## tetragonal Sc2MgGe2 [P4/mbm, No. 127]
PET-MAD-S 1.6 (machine-learned potential) results
V/N: 19.3 A^3/atom

## Ni2FeCo [I-4m2]
DFT (PBEsol) results
density: 9.117 g cm⁻³
average distance from each atom to its closest neighbor: 2.454 angstrom
unit cell dimension a: 3.512 angstrom
unit cell dimension c: 6.856 angstrom
mean Ni-site bond distance (CN = 8): 2.454 angstrom